Simulation summary

Th2AuSi3 [P-6m2]
functional: r2SCAN
interband part of Im ε(ω) at a photon energy of 0.5 eV: 53
interband part of Im ε(ω) at a photon energy of 0.75 eV: 38
interband part of Im ε(ω) at a photon energy of 1 eV: 30
interband part of Im ε(ω) at a photon energy of 1.25 eV: 32
interband part of Im ε(ω) at a photon energy of 1.5 eV: 27
interband part of Im ε(ω) at a photon energy of 2 eV: 23

Ir₂WMg [P4/mmm, tetragonal]
functional: r2SCAN
interband part of Im ε(ω) at a photon energy of 0.5 eV: 15
interband part of Im ε(ω) at a photon energy of 0.75 eV: 17
interband part of Im ε(ω) at a photon energy of 1 eV: 15
interband part of Im ε(ω) at a photon energy of 1.25 eV: 19
interband part of Im ε(ω) at a photon energy of 1.5 eV: 26
interband part of Im ε(ω) at a photon energy of 2 eV: 29

Au₅Pd₂Li [I4/mmm, tetragonal]
functional: r2SCAN
interband part of Im ε(ω) at a photon energy of 0.5 eV: 38
interband part of Im ε(ω) at a photon energy of 0.75 eV: 28
interband part of Im ε(ω) at a photon energy of 1 eV: 19
interband part of Im ε(ω) at a photon energy of 1.25 eV: 18
interband part of Im ε(ω) at a photon energy of 1.5 eV: 21
interband part of Im ε(ω) at a photon energy of 2 eV: 14

Ga₂Pt₉Sc [P4/mmm, tetragonal]
functional: r2SCAN
interband part of Im ε(ω) at a photon energy of 0.5 eV: 22
interband part of Im ε(ω) at a photon energy of 0.75 eV: 39
interband part of Im ε(ω) at a photon energy of 1 eV: 39
interband part of Im ε(ω) at a photon energy of 1.25 eV: 27
interband part of Im ε(ω) at a photon energy of 1.5 eV: 24
interband part of Im ε(ω) at a photon energy of 2 eV: 27

Ga₂Ag₃Mg₃ [P6̄2m, hexagonal]
functional: r2SCAN
interband part of Im ε(ω) at a photon energy of 0.5 eV: 67
interband part of Im ε(ω) at a photon energy of 0.75 eV: 43
interband part of Im ε(ω) at a photon energy of 1 eV: 30
interband part of Im ε(ω) at a photon energy of 1.25 eV: 32
interband part of Im ε(ω) at a photon energy of 1.5 eV: 42
interband part of Im ε(ω) at a photon energy of 2 eV: 23

Zn₄Pd₅Nb [P4/mmm, tetragonal]
functional: r2SCAN
interband part of Im ε(ω) at a photon energy of 0.5 eV: 56
interband part of Im ε(ω) at a photon energy of 0.75 eV: 58
interband part of Im ε(ω) at a photon energy of 1 eV: 46
interband part of Im ε(ω) at a photon energy of 1.25 eV: 29
interband part of Im ε(ω) at a photon energy of 1.5 eV: 22
interband part of Im ε(ω) at a photon energy of 2 eV: 14

InZnSr₂ [P4/mmm, tetragonal]
functional: r2SCAN
interband part of Im ε(ω) at a photon energy of 3 eV: 4.2
interband part of Im ε(ω) at a photon energy of 5 eV: 4.6

Sn₉Pd₂Sr₃ [Immm, orthorhombic]
functional: r2SCAN
interband part of Im ε(ω) at a photon energy of 3 eV: 13
interband part of Im ε(ω) at a photon energy of 5 eV: 5.8

Pd₂MoGe₃ [Pmc2₁, orthorhombic]
functional: r2SCAN
interband part of Im ε(ω) at a photon energy of 0.5 eV: 29
interband part of Im ε(ω) at a photon energy of 0.75 eV: 20
interband part of Im ε(ω) at a photon energy of 1 eV: 20
interband part of Im ε(ω) at a photon energy of 1.25 eV: 24
interband part of Im ε(ω) at a photon energy of 1.5 eV: 22
interband part of Im ε(ω) at a photon energy of 2 eV: 21

GaAu₁₁Ba [C2/m, monoclinic]
functional: r2SCAN
interband part of Im ε(ω) at a photon energy of 0.5 eV: 92
interband part of Im ε(ω) at a photon energy of 0.75 eV: 67
interband part of Im ε(ω) at a photon energy of 1 eV: 50
interband part of Im ε(ω) at a photon energy of 1.25 eV: 35
interband part of Im ε(ω) at a photon energy of 1.5 eV: 21
interband part of Im ε(ω) at a photon energy of 2 eV: 12

AlPdNiMn [I4̄m2, tetragonal]
functional: r2SCAN
interband part of Im ε(ω) at a photon energy of 3 eV: 10
interband part of Im ε(ω) at a photon energy of 5 eV: 7.0

ZrPtAl2 [Cmcm]
functional: r2SCAN
interband part of Im ε(ω) at a photon energy of 0.5 eV: 22
interband part of Im ε(ω) at a photon energy of 0.75 eV: 21
interband part of Im ε(ω) at a photon energy of 1 eV: 20
interband part of Im ε(ω) at a photon energy of 1.25 eV: 28
interband part of Im ε(ω) at a photon energy of 1.5 eV: 31
interband part of Im ε(ω) at a photon energy of 2 eV: 24

AuBaGe₃ [I4mm, tetragonal]
functional: r2SCAN
interband part of Im ε(ω) at a photon energy of 0.5 eV: 34
interband part of Im ε(ω) at a photon energy of 0.75 eV: 27
interband part of Im ε(ω) at a photon energy of 1 eV: 26
interband part of Im ε(ω) at a photon energy of 1.25 eV: 23
interband part of Im ε(ω) at a photon energy of 1.5 eV: 23
interband part of Im ε(ω) at a photon energy of 2 eV: 21

AuYSi [P6̄m2, hexagonal]
functional: r2SCAN
interband part of Im ε(ω) at a photon energy of 3 eV: 6.9
interband part of Im ε(ω) at a photon energy of 5 eV: 10

Ta3W2Pd [P4/mmm]
functional: r2SCAN
interband part of Im ε(ω) at a photon energy of 3 eV: 16
interband part of Im ε(ω) at a photon energy of 5 eV: 15

Na₃N [Pm3̄m, cubic]
functional: r2SCAN+rVV10
interband part of Im ε(ω) at a photon energy of 3 eV: 5.8
interband part of Im ε(ω) at a photon energy of 5 eV: 1.2